Computed values

Q: What does LDA give for La4SnSbTe2 [P2/m]?
A: The electronic density of states near the Fermi level (within about 0.2 eV) is 0.325 states/eV per atom.

Task: estimate the HSE06 result for ordered Mg0.5Zn0.5Pt3 [Fm-3m].
Answer: electronic density of states near the Fermi level (within about 0.2 eV) 0.726 states/eV per atom